TcBr₃ (Pmmn, #59), neutral Br-site vacancy (V_{Br}) (site 1 of 4), supercell of 32 atoms
functional: r2SCAN+rVV10
DOS near E_F (about ±0.4 eV): 0.855 states/eV per atom

Ga₅Co₈Fe₃ (R3̄m, #166), neutral antisite Ga on the Fe sublattice (Ga_{Fe}) (site 1 of 2), supercell of 48 atoms
functional: r²SCAN
DOS near E_F (about ±0.4 eV): 0.522 states/eV per atom
spin polarisation in the vicinity of the Fermi level: -18.27 %
net spin magnetic moment per cell: 45.15 Bohr magnetons
maximum spin magnetic moment on a single atom: 2.995 Bohr magnetons

NiV₅ (Cmmm, #65)
functional: HSE06
DOS near E_F (about ±0.4 eV): 0.780 states/eV per atom

Mn₃CrHf₂ (R3̄m, #166), neutral Mn-site vacancy (V_{Mn}), supercell of 24 atoms
functional: PBEsol
remark: doubtful
DOS near E_F (about ±0.4 eV): 1.111 states/eV per atom
net spin magnetic moment per cell: 3.33 Bohr magnetons
maximum spin magnetic moment on a single atom: 0.652 Bohr magnetons